When the initial uptake of bis(2,4-dimethylpentadienyl)ruthenium with no inhibitor on W(110) (clean) vs. a-SiO2 (4.1 OH nm⁻²) (10 Pa precursor partial pressure) is calculated with transition-state theory on rev-vdW-DF2//r2SCAN+rVV10 (no better than guessing on published processes) (remark: this method missed its lab check on sticking probabilities; first steps on ideal surfaces, not a film's selectivity; one patch of a glass that a learned potential made; the slab has a lower form; this approach missed its lab check on selectivity; uptake on SiO2 is rough; uptake on W(110) may be too high), the log10 of the uptake rate on W(110) over that on SiO2 (150 °C) is 9.5, the log10 of the uptake rate on W(110) over that on SiO2 (250 °C) is 8.4 and the log10 of the uptake rate on W(110) over that on SiO2 (350 °C) is 7.9.